DFT results

AuInSn2 (#164) | WC | cell volume per atom 26 Å^3/atom
chalcopyrite CuAlTe2 | vdW-DF-C09 | cell volume per atom 28 Å^3/atom